According to DFT (r2SCAN), Ti4Fe3Pd4Sn4 (P-43m, no. 215) (remark: the magnetic order is undecided) has a largest site-resolved magnetic moment of 2.42 μB, a volume magnetization μ0M of 0.08 T, a Fermi-level spin polarization magnitude of 6 % and a min(E_non-FM) − EFM of -23 meV per magnetic atom.